Computed values

SrAl₂Sb₂O₇ in R32 by r2SCAN+rVV10 -> Wad on Ag(111) (r²SCAN+rVV10) 0.54 J/m2
BaTi₂Nb₂O₆ in P4/mmm by r2SCAN+rVV10 -> Wad on Ag(111) (r²SCAN+rVV10) 0.95 J/m2, Wad/W_coh with Ag(111) (r²SCAN+rVV10) 0.40
CaC₂ in I4/mmm, partner: Ag(111), face: (0 0 1) by r2SCAN+rVV10 -> Wad on Ag(111) (r²SCAN+rVV10) 1.11 J/m2, Wad/W_coh with Ag(111) (r²SCAN+rVV10) 0.47, Ag(111) interface energy σ_int from r2SCAN+rVV10 0.83 J/m2
Y₃AlO₆ in Cmc2₁ by r2SCAN+rVV10 -> Wad on Ag(111) (r²SCAN+rVV10) 0.79 J/m2, Ag(111) interface energy σ_int from r2SCAN+rVV10 1.72 J/m2, Wad/W_coh with Ag(111) (r²SCAN+rVV10) 0.33